rMS-RPBEl gives intermetallic W2Ga2Al7 [C2/m, no. 12] a density of states within about 0.4 eV of the Fermi level of 0.366 states/eV per atom.
PBEsol predicts that the (110) surface of SrNi4P2 [Cmmm] (14.9 Å film) has a calculated band gap of 0.00 eV.